With r2SCAN, we obtain for Al on Zr's site next to Cl on O's site in monoclinic ZrO2 [P21/c] (charge 0, on the O site with 3 Zr at 2.05 to 2.16 Å, atom: Zr with 6 O at 2.05 to 2.24 Å and 1 Cl at 2.50 Å, 2.5 Å from the defect) a Zr Bader charge q (ground state) of 2.60 e and a Δq_Bader(Zr) relative to the pristine bulk of -0.06 e.